Relaxed structures from a DFT study of interstitial La at the perfect 60° dislocation in Si (Fd-3m)

They can include metastable forms and reference structures, such as a clean host or a free molecule. Learned potentials proposed many of the starting structures, and made any amorphous part.

The defect in the dipole's cell (LaSi576, net moment 1 μB), relaxed in r2SCAN:
577
Lattice="18.2425 -18.9558 -1.0481 21.6862 18.9558 0.6063 0 0 15.3992" pbc="T T T"
Si 23.787 -0.416 -0.161
Si 17.626 -2.758 -0.053
Si 25.897 0.485 -0.077
Si 19.833 -16.191 0.006
Si 22.114 -15.393 0.021
Si 15.477 -3.596 0.011
Si 22.105 -3.559 -0.016
Si 24.316 -2.743 0.019
Si 15.491 -15.427 0.058
Si 15.643 -13.078 0.128
Si 22.279 -13.027 0.073
Si 24.55 -12.269 0.117
Si 17.848 -12.244 0.085
Si 17.892 -9.886 0.106
Si 24.596 -9.876 0.118
Si 20.103 -9.08 0.086
Si 13.499 -6.833 0.143
Si 20.049 -6.718 0.058
Si 26.847 -6.667 0.15
Si 15.64 -5.949 0.089
Si 22.261 -5.923 0.065
Si 11.296 -3.18 0.142
Si 13.54 -9.152 0.17
Si 26.852 -9.086 0.183
Si 29.104 -5.804 0.234
Si 29.129 -3.366 0.194
Si 11.339 -9.884 0.334
Si 10.891 -0.931 0.331
Si 31.551 -2.656 0.368
Si 32.244 -0.352 0.442
Si 9.125 -6.144 0.475
Si 38.81 -0.42 0.512
Si 34.515 0.4 0.515
Si 6.91 -6.784 0.593
Si 9.14 -3.857 0.585
Si 34.957 2.733 0.718
Si 4.984 -2.74 0.75
Si 30.792 3.833 0.884
Si 33.024 6.765 0.871
Si 5.431 -0.405 0.965
Si 7.707 0.312 1.037
Si 1.151 0.425 0.97
Si 30.809 6.122 0.982
Si 8.4 2.621 1.135
Si 28.595 9.864 1.124
Si 29.045 0.895 1.263
Si 28.636 3.151 1.315
Si 10.84 3.286 1.346
Si 10.841 5.739 1.303
Si 26.44 6.8 1.293
Si 13.089 9.048 1.33
Si 26.399 9.124 1.28
Si 24.297 13.077 1.338
Si 24.442 3.594 1.446
Si 17.673 5.914 1.429
Si 24.287 5.946 1.368
Si 13.093 6.626 1.367
Si 19.883 6.715 1.419
Si 19.832 9.078 1.393
Si 15.341 9.856 1.375
Si 22.04 9.891 1.359
Si 15.392 12.25 1.378
Si 22.089 12.249 1.385
Si 17.662 13.02 1.411
Si 24.45 15.429 1.411
Si 15.62 2.725 1.498
Si 22.297 2.751 1.529
Si 17.827 3.549 1.511
Si 17.845 15.385 1.47
Si 20.12 16.197 1.473
Si 13.976 -0.457 1.677
Si 20.525 -0.413 1.738
Si 16.115 0.389 1.668
Si 27.169 -0.327 1.795
Si 22.695 0.409 1.752
Si 18.766 -15.39 1.941
Si 18.754 -3.566 1.889
Si 14.374 -2.807 1.929
Si 20.939 -2.758 1.885
Si 16.532 -16.234 1.961
Si 18.935 -13.032 2
Si 21.173 -12.231 1.998
Si 21.222 -9.865 2.011
Si 16.797 -9.095 2.037
Si 23.46 -9.079 2.032
Si 16.737 -6.742 2.015
Si 23.421 -6.701 2
Si 18.922 -5.925 1.975
Si 25.657 -5.894 2.047
Si 12.362 -3.907 2.047
Si 25.548 -3.512 1.968
Si 27.795 -2.635 2.031
Si 14.582 -12.261 2.062
Si 14.613 -9.924 2.092
Si 27.976 -9.931 2.126
Si 12.434 -6.189 2.121
Si 30.236 -6.652 2.171
Si 10.237 -9.163 2.297
Si 32.519 -5.896 2.253
Si 32.654 -3.513 2.296
Si 31.209 0.698 2.275
Si 10.228 -6.863 2.361
Si 34.992 -2.765 2.35
Si 35.516 -0.438 2.433
Si 37.777 0.387 2.449
Si 5.862 -5.959 2.542
Si 8.123 -2.95 2.545
Si 5.934 -3.631 2.642
Si 31.765 2.934 2.748
Si 33.969 3.613 2.662
Si 10.845 -0.898 2.776
Si 34.062 5.943 2.766
Si 2.192 -0.388 2.895
Si 4.477 0.414 2.935
Si 8.566 -0.667 2.957
Si 4.957 2.749 2.994
Si 29.715 6.827 2.957
Si 29.697 9.131 3.022
Si 7.301 3.467 3.062
Si 7.422 5.857 3.099
Si 27.544 6.058 3.214
Si 9.709 6.593 3.206
Si 11.966 9.88 3.243
Si 25.309 9.934 3.201
Si 25.342 12.263 3.244
Si 12.147 2.622 3.326
Si 27.631 3.734 3.338
Si 14.284 5.872 3.312
Si 21.001 5.925 3.348
Si 16.516 6.691 3.342
Si 23.181 6.748 3.288
Si 16.479 9.07 3.309
Si 23.13 9.099 3.274
Si 18.715 9.863 3.318
Si 18.77 12.23 3.332
Si 21.006 13.041 3.32
Si 25.546 2.802 3.387
Si 14.393 3.491 3.387
Si 21.168 3.566 3.435
Si 21.188 15.398 3.386
Si 23.428 16.233 3.366
Si 12.689 0.304 3.506
Si 18.987 2.752 3.458
Si 17.219 -0.421 3.639
Si 19.38 0.407 3.634
Si 23.91 -0.394 3.695
Si 26.07 0.492 3.7
Si 22.108 -3.553 3.83
Si 17.633 -2.764 3.803
Si 19.831 -16.189 3.855
Si 15.482 -15.428 3.896
Si 22.11 -15.386 3.87
Si 22.277 -13.022 3.922
Si 17.848 -12.246 3.934
Si 20.104 -9.08 3.934
Si 20.051 -6.716 3.904
Si 15.64 -5.954 3.944
Si 22.264 -5.92 3.91
Si 15.486 -3.6 3.856
Si 11.22 -2.998 3.857
Si 24.325 -2.74 3.857
Si 15.639 -13.075 3.967
Si 24.548 -12.263 3.964
Si 17.892 -9.886 3.955
Si 24.595 -9.873 3.966
Si 26.851 -9.081 4.03
Si 13.512 -6.871 4.048
Si 26.842 -6.659 3.991
Si 29.086 -3.329 4.012
Si 13.545 -9.181 4.05
Si 29.092 -5.777 4.058
Si 11.339 -9.904 4.189
Si 31.511 -2.654 4.197
Si 32.099 -0.325 4.203
Si 9.136 -6.095 4.314
Si 34.431 0.405 4.324
Si 6.921 -6.751 4.436
Si 9.133 -3.796 4.41
Si 38.814 -0.427 4.359
Si 5.012 -2.741 4.617
Si 34.942 2.731 4.551
Si 33.02 6.743 4.726
Si 1.135 0.43 4.812
Si 30.807 3.785 4.751
Si 30.804 6.085 4.844
Si 5.533 -0.416 4.857
Si 7.877 0.291 4.975
Si 8.433 2.627 4.996
Si 28.599 9.895 4.97
Si 26.42 6.867 5.105
Si 26.391 9.178 5.11
Si 10.855 3.294 5.205
Si 10.847 5.743 5.159
Si 24.283 5.973 5.207
Si 13.097 6.626 5.221
Si 13.09 9.046 5.183
Si 19.831 9.08 5.242
Si 15.342 9.853 5.229
Si 22.039 9.898 5.205
Si 15.394 12.243 5.23
Si 22.091 12.255 5.234
Si 24.303 13.074 5.194
Si 15.608 2.725 5.345
Si 28.715 2.992 5.286
Si 24.429 3.624 5.284
Si 17.669 5.911 5.279
Si 19.879 6.716 5.269
Si 17.662 13.014 5.261
Si 17.837 15.378 5.313
Si 24.468 15.428 5.273
Si 20.113 16.192 5.32
Si 22.293 2.766 5.372
Si 17.821 3.545 5.361
Si 13.843 -0.502 5.502
Si 16.009 0.378 5.506
Si 20.548 -0.406 5.569
Si 22.709 0.425 5.56
Si 18.76 -3.566 5.741
Si 20.941 -2.753 5.729
Si 27.233 -0.326 5.681
Si 16.525 -16.229 5.805
Si 18.763 -15.392 5.791
Si 21.172 -12.233 5.85
Si 23.417 -6.702 5.85
Si 18.931 -5.924 5.825
Si 12.291 -3.736 5.811
Si 25.536 -3.511 5.817
Si 14.379 -2.81 5.768
Si 18.934 -13.034 5.85
Si 14.601 -12.274 5.917
Si 21.22 -9.866 5.861
Si 16.804 -9.091 5.888
Si 23.458 -9.081 5.882
Si 16.747 -6.737 5.865
Si 12.387 -6.061 5.937
Si 25.652 -5.893 5.893
Si 27.781 -2.644 5.885
Si 14.632 -9.948 5.952
Si 27.975 -9.922 5.974
Si 30.23 -6.623 6.006
Si 10.241 -9.143 6.137
Si 32.517 -5.882 6.096
Si 32.647 -3.494 6.126
Si 10.221 -6.84 6.201
Si 34.989 -2.759 6.191
Si 35.493 -0.429 6.239
Si 31.384 0.656 6.193
Si 37.768 0.391 6.282
Si 29.098 0.879 6.335
Si 5.879 -5.951 6.399
Si 8.184 -2.948 6.42
Si 5.979 -3.621 6.508
Si 34.014 3.622 6.521
Si 31.826 2.936 6.612
Si 34.08 5.949 6.62
Si 2.168 -0.386 6.724
Si 4.435 0.426 6.745
Si 4.955 2.755 6.835
Si 29.709 6.854 6.794
Si 8.768 -0.723 6.916
Si 7.3 3.483 6.903
Si 7.42 5.869 6.944
Si 29.701 9.155 6.863
Si 27.502 6.186 7.03
Si 27.572 3.902 7.098
Si 9.709 6.602 7.054
Si 23.18 6.768 7.132
Si 23.13 9.114 7.121
Si 11.962 9.898 7.085
Si 25.318 9.931 7.063
Si 25.356 12.265 7.101
Si 12.15 2.591 7.185
Si 25.532 2.855 7.212
Si 14.391 3.48 7.242
Si 14.282 5.863 7.164
Si 21.006 5.931 7.196
Si 16.514 6.685 7.193
Si 16.479 9.064 7.159
Si 18.714 9.861 7.169
Si 18.768 12.227 7.182
Si 21.003 13.037 7.171
Si 21.178 15.395 7.232
Si 23.413 16.233 7.207
Si 18.99 2.755 7.305
Si 21.169 3.571 7.284
Si 12.752 0.278 7.431
Si 17.224 -0.414 7.455
Si 23.815 -0.393 7.533
Si 19.4 0.411 7.465
Si 25.929 0.514 7.462
Si 17.63 -2.756 7.648
Si 19.833 -16.192 7.706
Si 22.114 -15.392 7.721
Si 15.479 -3.594 7.711
Si 22.099 -3.55 7.678
Si 24.307 -2.733 7.699
Si 15.502 -15.426 7.758
Si 15.647 -13.076 7.828
Si 22.279 -13.026 7.773
Si 24.551 -12.266 7.817
Si 17.852 -12.242 7.786
Si 17.895 -9.883 7.807
Si 24.596 -9.872 7.817
Si 20.105 -9.077 7.786
Si 13.5 -6.831 7.843
Si 20.051 -6.714 7.758
Si 26.842 -6.65 7.84
Si 15.642 -5.947 7.789
Si 22.263 -5.916 7.76
Si 11.298 -3.178 7.843
Si 13.541 -9.15 7.87
Si 26.851 -9.076 7.88
Si 29.093 -5.766 7.908
Si 29.091 -3.308 7.865
Si 11.34 -9.882 8.033
Si 10.891 -0.93 8.032
Si 31.54 -2.652 8.055
Si 32.274 -0.357 8.082
Si 9.127 -6.14 8.177
Si 38.804 -0.421 8.209
Si 34.537 0.4 8.2
Si 6.911 -6.777 8.295
Si 9.142 -3.854 8.286
Si 34.971 2.735 8.411
Si 4.984 -2.739 8.451
Si 30.793 3.837 8.566
Si 33.026 6.765 8.567
Si 5.431 -0.404 8.666
Si 7.706 0.313 8.737
Si 1.147 0.424 8.671
Si 30.807 6.128 8.681
Si 29.03 0.933 8.761
Si 8.4 2.621 8.835
Si 28.595 9.872 8.826
Si 28.626 3.175 9.013
Si 10.84 3.287 9.046
Si 10.841 5.74 9.003
Si 26.422 6.845 8.996
Si 13.088 9.051 9.024
Si 26.39 9.159 8.981
Si 24.297 13.078 9.039
Si 24.421 3.655 9.118
Si 17.674 5.915 9.129
Si 24.272 5.989 9.051
Si 13.093 6.627 9.065
Si 19.883 6.719 9.118
Si 19.832 9.081 9.092
Si 15.342 9.854 9.075
Si 22.04 9.894 9.059
Si 15.393 12.246 9.072
Si 22.089 12.251 9.085
Si 17.662 13.019 9.11
Si 24.45 15.429 9.112
Si 15.622 2.724 9.198
Si 22.297 2.768 9.22
Si 17.827 3.55 9.211
Si 17.838 15.385 9.158
Si 20.116 16.195 9.17
Si 13.976 -0.457 9.379
Si 20.553 -0.397 9.439
Si 27.094 -0.29 9.389
Si 16.115 0.389 9.37
Si 22.73 0.433 9.452
Si 18.771 -15.387 9.642
Si 18.763 -3.558 9.591
Si 14.376 -2.807 9.63
Si 20.948 -2.745 9.586
Si 16.538 -16.231 9.663
Si 18.939 -13.029 9.7
Si 21.176 -12.227 9.698
Si 21.224 -9.86 9.711
Si 16.801 -9.09 9.737
Si 23.461 -9.073 9.732
Si 16.742 -6.737 9.715
Si 23.42 -6.693 9.699
Si 18.927 -5.918 9.675
Si 25.655 -5.882 9.741
Si 12.364 -3.906 9.747
Si 25.499 -3.497 9.661
Si 27.719 -2.614 9.693
Si 14.589 -12.254 9.761
Si 14.616 -9.919 9.792
Si 27.974 -9.926 9.822
Si 30.238 -6.636 9.844
Si 12.435 -6.189 9.821
Si 32.523 -5.897 9.948
Si 31.304 0.76 9.881
Si 10.236 -9.163 9.996
Si 32.669 -3.514 9.969
Si 34.999 -2.766 10.046
Si 10.229 -6.862 10.062
Si 35.518 -0.439 10.127
Si 5.862 -5.958 10.244
Si 8.122 -2.949 10.246
Si 37.78 0.39 10.152
Si 5.933 -3.63 10.344
Si 31.778 2.978 10.446
Si 33.99 3.625 10.354
Si 10.844 -0.898 10.477
Si 34.067 5.954 10.464
Si 2.19 -0.389 10.595
Si 4.475 0.414 10.635
Si 8.566 -0.666 10.658
Si 4.957 2.749 10.694
Si 29.71 6.828 10.655
Si 29.697 9.132 10.722
Si 7.301 3.468 10.762
Si 7.422 5.858 10.798
Si 27.532 6.079 10.898
Si 9.709 6.596 10.904
Si 11.964 9.888 10.932
Si 25.305 9.942 10.911
Si 25.34 12.269 10.949
Si 12.148 2.622 11.025
Si 25.503 2.858 11.032
Si 27.599 3.761 11.02
Si 14.285 5.873 11.01
Si 21.001 5.928 11.047
Si 16.518 6.69 11.042
Si 23.179 6.753 10.992
Si 16.48 9.069 11.009
Si 23.128 9.102 10.977
Si 18.717 9.862 11.019
Si 18.77 12.229 11.032
Si 21.007 13.038 11.023
Si 14.395 3.491 11.087
Si 21.169 3.571 11.132
Si 21.185 15.396 11.085
Si 23.426 16.231 11.066
Si 12.688 0.304 11.206
Si 18.99 2.754 11.157
Si 17.227 -0.42 11.337
Si 19.39 0.409 11.331
Si 23.954 -0.367 11.394
Si 26.095 0.597 11.409
Si 22.12 -3.536 11.537
Si 17.635 -2.764 11.504
Si 19.833 -16.188 11.556
Si 15.496 -15.414 11.597
Si 22.11 -15.385 11.57
Si 22.277 -13.021 11.621
Si 17.854 -12.238 11.634
Si 20.109 -9.072 11.634
Si 20.058 -6.706 11.605
Si 15.639 -5.957 11.644
Si 22.273 -5.906 11.612
Si 15.488 -3.601 11.556
Si 11.219 -2.999 11.557
Si 24.339 -2.719 11.578
La 29.13 -0.466 11.592
Si 15.645 -13.064 11.668
Si 24.548 -12.264 11.663
Si 17.897 -9.879 11.655
Si 24.592 -9.873 11.665
Si 13.538 -9.19 11.75
Si 26.848 -9.087 11.73
Si 13.509 -6.877 11.748
Si 26.825 -6.664 11.692
Si 29.092 -5.838 11.761
Si 29.089 -3.424 11.761
Si 11.33 -9.918 11.888
Si 31.584 -2.685 11.903
Si 32.18 -0.298 11.894
Si 9.134 -6.097 12.014
Si 34.493 0.438 12.043
Si 6.92 -6.755 12.136
Si 9.133 -3.798 12.11
Si 38.814 -0.427 12.062
Si 5.009 -2.741 12.317
Si 34.953 2.764 12.258
Si 30.757 3.744 12.449
Si 33.003 6.724 12.425
Si 1.134 0.431 12.513
Si 30.784 6.055 12.539
Si 5.532 -0.416 12.556
Si 7.876 0.292 12.675
Si 8.433 2.627 12.695
Si 28.598 9.891 12.67
Si 26.421 6.858 12.807
Si 26.392 9.17 12.813
Si 28.666 2.881 12.924
Si 10.855 3.295 12.903
Si 10.847 5.744 12.856
Si 24.285 5.962 12.908
Si 13.096 6.629 12.916
Si 13.09 9.052 12.877
Si 19.832 9.077 12.944
Si 15.342 9.853 12.927
Si 22.042 9.89 12.913
Si 15.395 12.244 12.928
Si 22.091 12.249 12.939
Si 24.303 13.072 12.9
Si 15.611 2.725 13.045
Si 24.429 3.615 12.981
Si 17.671 5.91 12.98
Si 19.881 6.713 12.972
Si 17.663 13.014 12.961
Si 17.839 15.377 13.014
Si 24.466 15.427 12.975
Si 20.113 16.193 13.019
Si 22.291 2.765 13.068
Si 17.824 3.544 13.062
Si 13.844 -0.503 13.2
Si 16.01 0.377 13.203
Si 20.561 -0.406 13.264
Si 22.725 0.428 13.258
Si 18.763 -3.566 13.443
Si 20.946 -2.752 13.436
Si 16.527 -16.225 13.509
Si 18.764 -15.389 13.491
Si 21.173 -12.231 13.55
Si 18.931 -5.924 13.525
Si 12.29 -3.74 13.51
Si 25.537 -3.518 13.528
Si 14.376 -2.812 13.467
Si 27.091 -0.395 13.534
Si 18.935 -13.031 13.551
Si 14.592 -12.28 13.617
Si 21.221 -9.864 13.561
Si 16.801 -9.094 13.587
Si 23.46 -9.08 13.583
Si 16.747 -6.739 13.565
Si 23.419 -6.7 13.552
Si 12.384 -6.066 13.636
Si 25.657 -5.9 13.606
Si 14.627 -9.952 13.651
Si 27.975 -9.925 13.674
Si 30.238 -6.638 13.724
Si 27.799 -2.688 13.673
Si 10.236 -9.152 13.836
Si 32.521 -5.88 13.794
Si 10.218 -6.847 13.899
Si 32.683 -3.488 13.856
Si 35.011 -2.756 13.899
Si 31.344 0.632 13.934
Si 35.501 -0.426 13.968
Si 37.774 0.397 13.987
Si 5.879 -5.954 14.099
Si 8.183 -2.949 14.119
Si 5.978 -3.622 14.207
Si 33.989 3.61 14.226
Si 29.029 0.852 14.262
Si 31.788 2.927 14.315
Si 34.067 5.941 14.32
Si 2.169 -0.385 14.423
Si 4.435 0.426 14.444
Si 4.956 2.755 14.535
Si 29.704 6.835 14.493
Si 8.768 -0.724 14.615
Si 7.3 3.483 14.602
Si 7.42 5.868 14.643
Si 29.697 9.139 14.56
Si 27.507 6.127 14.715
Si 27.578 3.83 14.778
Si 9.709 6.6 14.753
Si 23.191 6.742 14.844
Si 23.136 9.095 14.829
Si 11.965 9.888 14.787
Si 25.322 9.917 14.769
Si 25.358 12.255 14.804
Si 12.15 2.591 14.884
Si 25.527 2.814 14.911
Si 14.391 3.481 14.94
Si 14.281 5.865 14.862
Si 21.009 5.923 14.9
Si 16.513 6.685 14.893
Si 16.478 9.064 14.859
Si 18.713 9.859 14.869
Si 18.767 12.225 14.883
Si 21.002 13.036 14.872
Si 21.176 15.394 14.932
Si 23.411 16.235 14.907
Si 18.992 2.751 15.007
Si 21.174 3.563 14.987
Si 12.752 0.277 15.128
Si 17.223 -0.417 15.15
Si 19.399 0.406 15.158
